[r2SCAN] FeZnGe (space group Pmmm): EFG Vzz (Fe) = 2.60 ×10²¹ V/m², EFG asymmetry parameter η at the Fe site = 0.83, EFG Vzz (Zn) = 9.08 ×10²¹ V/m², EFG asymmetry parameter η at the Zn site = 0.44, modulus of the zinc nuclear quadrupole coupling e²Qq/h = 26.8 MHz, highest Zn NQR frequency = 7.75 MHz
[r2SCAN] VFe2Rh (space group P4/mmm): EFG Vzz (Rh) = -4.86 ×10²¹ V/m², EFG asymmetry parameter η at the Rh site = 0.00
[r2SCAN] TaSbO₅ (space group C2/c, No. 15): EFG Vzz (Ta) = -56.9 ×10²¹ V/m², EFG asymmetry parameter η at the Ta site = 0.48, modulus of the tantalum nuclear quadrupole coupling e²Qq/h = 4359 MHz, highest Ta NQR frequency = 911 MHz, EFG Vzz (Sb) = 10.1 ×10²¹ V/m², EFG asymmetry parameter η at the Sb site = 0.83
[r2SCAN] InSc₄C₂Sb (space group P6̄m2, No. 187): EFG Vzz (In) = -31.5 ×10²¹ V/m², EFG asymmetry parameter η at the In site = 0.00, modulus of the indium nuclear quadrupole coupling e²Qq/h = 588 MHz, highest In NQR frequency = 98.0 MHz, EFG Vzz (C) = 0.45 ×10²¹ V/m², EFG asymmetry parameter η at the C site = 0.00
[r²SCAN+rVV10] RuI₂Br (space group Amm2, No. 38): EFG Vzz (Ru) = 14.6 ×10²¹ V/m², EFG asymmetry parameter η at the Ru site = 0.09, modulus of the ruthenium nuclear quadrupole coupling e²Qq/h = 163 MHz, highest Ru NQR frequency = 48.7 MHz, EFG Vzz (Br) = -43.7 ×10²¹ V/m², EFG asymmetry parameter η at the Br site = 0.13
[r²SCAN+rVV10] MnSr₂BaS₄ (space group Cmcm, No. 63): EFG Vzz (Ba) = 2.60 ×10²¹ V/m², EFG asymmetry parameter η at the Ba site = 0.52, modulus of the barium nuclear quadrupole coupling e²Qq/h = 14.8 MHz, highest Ba NQR frequency = 7.75 MHz, EFG Vzz (Sr) = 2.36 ×10²¹ V/m², EFG asymmetry parameter η at the Sr site = 0.18
[r2SCAN] Mo₃N₂ (space group R3̄m, No. 166): EFG Vzz (N) = 0.61 ×10²¹ V/m², EFG asymmetry parameter η at the N site = 0.00, modulus of the nitrogen nuclear quadrupole coupling e²Qq/h = 0.301 MHz, highest N NQR frequency = 0.226 MHz
[r2SCAN] thallium tetrafluoroaluminate (space group I4/mcm, No. 140): EFG Vzz (Tl) = 3.28 ×10²¹ V/m², EFG asymmetry parameter η at the Tl site = 0.00, EFG Vzz (Al) = -2.25 ×10²¹ V/m², EFG asymmetry parameter η at the Al site = 0.00, modulus of the aluminum nuclear quadrupole coupling e²Qq/h = 7.99 MHz, highest Al NQR frequency = 2.40 MHz
[r2SCAN] CaSc5Au6 (space group Immm): EFG Vzz (Ca) = -0.52 ×10²¹ V/m², EFG asymmetry parameter η at the Ca site = 0.83, modulus of the calcium nuclear quadrupole coupling e²Qq/h = 0.510 MHz, highest Ca NQR frequency = 0.101 MHz
[r2SCAN] InZrHf₂B (space group P4/mmm, No. 123): EFG Vzz (B) = 0.00 ×10²¹ V/m²
[r2SCAN] Ce₃TlNa₄S₈ (space group R3̄m, No. 166): EFG Vzz (Tl) = 3.02 ×10²¹ V/m², EFG asymmetry parameter η at the Tl site = 0.00
[r²SCAN+U] Cr₂CaBa₂O₆ (space group I4/mmm, No. 139): EFG Vzz (Ba) = 0.93 ×10²¹ V/m², EFG asymmetry parameter η at the Ba site = 0.00, modulus of the barium nuclear quadrupole coupling e²Qq/h = 5.34 MHz, highest Ba NQR frequency = 2.67 MHz, EFG Vzz (Ca) = -1.06 ×10²¹ V/m², EFG asymmetry parameter η at the Ca site = 0.00
[r2SCAN] FeMnTiHf (space group P4mm, No. 99): EFG Vzz (Hf) = -4.94 ×10²¹ V/m², EFG asymmetry parameter η at the Hf site = 0.00, modulus of the hafnium nuclear quadrupole coupling e²Qq/h = 403 MHz, highest Hf NQR frequency = 86.3 MHz, EFG Vzz (Ti) = 0.52 ×10²¹ V/m², EFG asymmetry parameter η at the Ti site = 0.00
[r²SCAN+rVV10] C₁₆H₁₁ClN₂O₄ (space group P1̄, No. 2): EFG Vzz (Cl) = 36.1 ×10²¹ V/m², EFG asymmetry parameter η at the Cl site = 0.26, modulus of the chlorine nuclear quadrupole coupling e²Qq/h = 71.4 MHz, highest Cl NQR frequency = 36.1 MHz
[r2SCAN] Ga₆Mg (space group P4/nbm, No. 125): EFG Vzz (Mg) = -1.09 ×10²¹ V/m², EFG asymmetry parameter η at the Mg site = 0.00, modulus of the magnesium nuclear quadrupole coupling e²Qq/h = 5.24 MHz, highest Mg NQR frequency = 1.57 MHz
[r²SCAN+rVV10] C₁₅H₁₄BrNO₃ (space group P1̄, No. 2): EFG Vzz (N) = -8.23 ×10²¹ V/m², EFG asymmetry parameter η at the N site = 0.06, modulus of the nitrogen nuclear quadrupole coupling e²Qq/h = 4.07 MHz, highest N NQR frequency = 3.12 MHz, EFG Vzz (Br) = 75.0 ×10²¹ V/m², EFG asymmetry parameter η at the Br site = 0.10
[r2SCAN] WNbB (space group Cmcm, No. 63): EFG Vzz (B) = 0.32 ×10²¹ V/m², EFG asymmetry parameter η at the B site = 0.73, modulus of the boron nuclear quadrupole coupling e²Qq/h = 0.312 MHz, highest B NQR frequency = 0.169 MHz
[r²SCAN+rVV10] Ba4OI6 (space group P63mc): EFG Vzz (O) = 0.50 ×10²¹ V/m², EFG asymmetry parameter η at the O site = 0.00, modulus of the oxygen nuclear quadrupole coupling e²Qq/h = 0.312 MHz, highest O NQR frequency = 0.094 MHz
[r2SCAN] Au₃Sr (space group Pnma, No. 62): EFG Vzz (Sr) = 3.66 ×10²¹ V/m², EFG asymmetry parameter η at the Sr site = 0.75, modulus of the strontium nuclear quadrupole coupling e²Qq/h = 27.0 MHz, highest Sr NQR frequency = 4.28 MHz
[r²SCAN+U] Pu₃RhK₂O₁₂ (space group P1, No. 1): EFG Vzz (Rh) = 2.72 ×10²¹ V/m², EFG asymmetry parameter η at the Rh site = 0.30
[r2SCAN] AgSc₆C₃ (space group P2₁/m, No. 11): EFG Vzz (Ag) = 16.4 ×10²¹ V/m², EFG asymmetry parameter η at the Ag site = 0.90
[r²SCAN+rVV10] Cs2TiSeS2 (space group Cmcm): EFG Vzz (Cs) = -5.80 ×10²¹ V/m², EFG asymmetry parameter η at the Cs site = 0.96, modulus of the cesium nuclear quadrupole coupling e²Qq/h = 0.481 MHz, highest Cs NQR frequency = 0.093 MHz, EFG Vzz (Ti) = 2.46 ×10²¹ V/m², EFG asymmetry parameter η at the Ti site = 0.52
[r²SCAN+rVV10] Ca₂TeI₂ (space group R3̄m, No. 166): EFG Vzz (I) = -1.74 ×10²¹ V/m², EFG asymmetry parameter η at the I site = 0.00, modulus of the iodine nuclear quadrupole coupling e²Qq/h = 29.0 MHz, highest I NQR frequency = 8.70 MHz
[r2SCAN] PuNiCaS₃ (space group Cmcm, No. 63): EFG Vzz (Ca) = -1.63 ×10²¹ V/m², EFG asymmetry parameter η at the Ca site = 0.97, modulus of the calcium nuclear quadrupole coupling e²Qq/h = 1.61 MHz, highest Ca NQR frequency = 0.310 MHz, EFG Vzz (Ni) = -2.07 ×10²¹ V/m², EFG asymmetry parameter η at the Ni site = 0.90